When a Sc dopant on a Hf site (Sc_Hf) (next to 2 Au, 6 Hf and 5 Zn) in AuHf₄Zn₃ [#25] (1 out of 16) is calculated with r²SCAN, the lattice constant a is 3.307 Å, the lattice constant b is 4.166 Å, the lattice constant c is 10.76 Å, the mean distance from the doped site to its 13 nearest neighbours is 3.084 Å and the change in volume per atom is 0.197 %.
We ran GGA-PBEsol on Cd₃HgS₄ [#38] and found that its bulk modulus is 61 GPa.
When an Au dopant on a Hg site (Au_Hg) in F₆HgNa₃ [#146] (1 out of 4) is calculated with r²SCAN, the lattice constant a is 5.738 Å, the lattice constant c is 15.16 Å, the mean distance from the doped site to its 6 nearest neighbours is 1.918 Å and the change in volume per atom is 1.012 %.
We ran GGA-PBEsol on Cu₄Hf₃Si₂ [#189] and found that its density of states within about 0.4 eV of the Fermi level is 0.341 states/eV per atom.
We ran PET-OMAD-S (machine-learned potential) on Ir₃Mg₂Zr [#65] and found that its bulk modulus is 170 GPa.
When the Ca₂IrLa (110) surface [#62] (slab thickness = 8.9 Å) is calculated with HSE12s (remark: doubtful: it includes the strain energy of another functional's geometry), the surface energy is 0.57 J/m2.
When CoNi₂Ru₄ [#42] is calculated with GGA-PBEsol, the density of states within about 0.4 eV of the Fermi level is 1.339 states/eV per atom, the spin polarisation near the Fermi level is -1.04 % and the largest spin moment on one atom is 0.558 μB.
When Ta substituting for V in Rb2VCl5Br [I4mm] (1 in 4) is calculated with SCAN+rVV10 (remark: doubtful: it includes the strain energy of another functional's geometry), the substitution energy is -1.70 eV.
When Mg3La4 [Cmmm] is calculated with DFT-LDA, the density of states within about 0.4 eV of the Fermi level is 1.380 states/eV per atom.
When CdCl₆SbTl [#149] is calculated with GGA-PBEsol, the bulk modulus is 18 GPa.
We ran GGA-PBEsol on Cd₄S₃Se [#47] and found that its volume is 20.4 Å³/atom.
When AsBaCuS₄ [#82] is calculated with HSE, the calculated widest gap near the Fermi level is 2.448 eV and the calculated gap between filled and empty levels is 2.448 eV.
We ran GGA-PBEsol on a Cd dopant on an Al site (Cd_Al) (site 1 of 3) in Al₆CuRu₇ [#123] (Cd doping level: 16.7%) and found that its density of states within about 0.4 eV of the Fermi level is 0.963 states/eV per atom.
We ran PET-OMAD-S (machine-learned potential) on the (100) surface of LiBaBi [P4/nmm] (12.4 Å film) and found that its surface energy is 0.58 J/m2.
We ran HISS on the Ge₂Si₃Sn (100) surface [#119] (8.0 Å layer with hydrogen surface passivation) and found that its ionization potential is 4.89 eV.
When Al₄Ir₅Ta [#123] is calculated with r²SCAN, the density of states within about 0.4 eV of the Fermi level is 0.192 states/eV per atom.
When GeMn₆V₅ [#65] is calculated with GGA-PBEsol, the lowest optical phonon at the zone centre (negative if imaginary) is 170.1 cm⁻¹.
We ran r²SCAN on neutral Cr on the Pd site (Cr_Pd) (site 2 of 5) in CrGaPd₁₄ [#123] (supercell of 32 atoms) and found that its mean outward shift of the defect site's first shell of neighbours is -0.022 Å and its largest shift of a host atom is 0.035 Å.
We ran r²SCAN on a Zn dopant on a Fe site (Zn_Fe) in epsilon-FeSi [#198] (1 out of 16) (remark: doubtful: the moment doesn't fit the electron count, so bands are partly filled on this k-mesh) and found that its net spin moment of the cell is 12.32 μB and its largest spin moment on one atom is 1.689 μB.
We ran GGA-PBEsol on the C₂Nb₃ (0001) surface [#167] (slab thickness = 10.0 Å) and found that its density of states within about 0.2 eV of the Fermi level is 0.607 states/eV per atom.
We ran r²SCAN on Al substituting for Si in Ti3Si [Cmcm] (1 in 8) and found that its substitution energy is 0.81 eV.
We ran r²SCAN on the Au₂Nb (112̄0) surface [#191] (slab thickness = 9.2 Å) and found that its density of states within about 0.2 eV of the Fermi level is 0.942 states/eV per atom.
When the As₂PdY₂ (112̄0) surface [#186] (slab thickness = 6.4 Å) is calculated with HSE, the calculated smallest direct gap is 0.457 eV.
When the IrPtSn₄ (101) surface [#123] (slab thickness = 3.7 Å) is calculated with GGA-PBEsol (remark: doubtful), the density of states within about 0.2 eV of the Fermi level is 0.670 states/eV per atom.